DFT results

formula	symmetry	system	method	remark	result
HfPdNiGa	F4̄3m, no. 216	-	DFT-r2SCAN	-	calculated density 11.46 g cm⁻³; average nearest-neighbor distance ⟨dNN⟩ 2.689 Å; unit cell dimension a 6.210 Å; Hf-site bond length averaged over the 8 nearest neighbours 2.689 Å
RbLiPbF₆	P312, no. 149	-	PET-MAD-S 1.6 (machine-learned potential)	-	compression modulus 26 GPa
AlB4N5	I-4	-3% uniaxial strain along [001]	DFT-r2SCAN	-	hole effective mass mh* harmonically averaged over directions 0.596 m₀; ΔE vs. the undeformed cell 10.39 meV/atom; longitudinal stress in uniaxial tension (+) or compression (−) -15.91 GPa
silver orthophosphate	I4̄2m, no. 121	-	r2SCANh	-	theoretical bandgap 1.31 eV
RhCo2Cu2Al5	C2/m	-	TM	doubtful: it includes the strain energy of another functional's geometry	ΔHf -0.38 eV per atom
NbTaCu2Al4	C2	-	DFT-r2SCAN	-	ΔHf -0.15 eV per atom
WNi5PtCu5	Cm	at 10 GPa	DFT-r2SCAN	-	unit cell dimension a 10.88 Å; unit-cell edge length b 3.612 Å; unit-cell parameter c 6.870 Å; calculated density 12.19 g cm⁻³; average nearest-neighbor distance ⟨dNN⟩ 2.448 Å; shortest Pt–neighbor distance in the first coordination shell 2.521 Å
monoclinic Cu₂SiS₃	-	-	r2SCAN+D3(BJ)-ATM	-	hole effective mass mh* harmonically averaged over directions 0.712 m₀
TiPt3Li2	Cmmm	on the lattice of TiPt3Au2	DFT-r2SCAN	-	average DOS within approximately ±0.2 eV of the Fermi level 0.429 states/eV per atom
Rh₂Pd₃	R3̄m, no. 166	uniaxial strain ε = +1.6% along [11̄00]	DFT-r2SCAN	-	unit cell dimension a 2.768 Å; unit-cell parameter c 33.29 Å; calculated density 11.98 g cm⁻³; average nearest-neighbor distance ⟨dNN⟩ 2.683 Å; shortest Pd–neighbor distance in the first coordination shell 2.722 Å; largest Pd–ligand distance in the first coordination shell 2.783 Å
OsInO₄	P2₁/c, no. 14	-	vdW-DF-cx	-	average DOS within approximately ±0.4 eV of the Fermi level 0.627 states/eV per atom; spin polarisation near the Fermi level -2.30 %; highest spin magnetic moment among all atomic sites 0.195 μ_B
CaBiF6	R-3	-	optPBE-vdW	doubtful: the average over energy may be far from the value at the Fermi level itself, and can even change the other way	average DOS within approximately ±0.4 eV of the Fermi level 0.341 states/eV per atom
Fe₂Rh₅Cu	I4/mmm, no. 139	-	DFT (LDA)	-	theoretical bandgap 0.00 eV
Li₂CdPbO₄	P2/m, no. 10	-	DFT-PBEsol	doubtful: it relaxed to a cell whose proportions differ from the given one's by over 8%	compression modulus 87 GPa
Cd₂Mg₄Se₃S₃	P1, no. 1	-	DFT-PBEsol	-	ΔHf -1.08 eV per atom
Fe₃Ni₅	R3̄m, no. 166	under 2.5 GPa	DFT-PBEsol	-	atomic volume 10.5 Å³ per atom